First-principles data

With DFT (LDA), we obtain for K2N2Cl (C2/m) (remark: doubtful: it includes the strain energy of another functional's geometry) an energy of formation of -1.04 eV per atom. With r2SCAN+SOC, we obtain for a neutral Au vacancy in tetragonal La2AuCu2 (#127) (30-atom cell, from the pure elements) (remark: doubtful: it includes the strain energy of another functional's geometry) a defect formation energy of 2.10 eV. With DFT (r2SCAN), we obtain for an Al atom occupying a Sn lattice site in monoclinic SnSi7 (#11) (12.5% Al) a lattice constant a of 6.855 Å, a lattice constant b of 3.874 Å, a lattice constant c of 13.16 Å, a mean distance from the doped site to its 4 nearest neighbours of 2.491 Å and a change in volume per atom of -0.681 %. With DFT-PBEsol, we obtain for a Co atom occupying a Cu lattice site in monoclinic Cu2Al2SSe3 (#5) (25% Co) a calculated gap between filled and empty levels of 0.078 eV.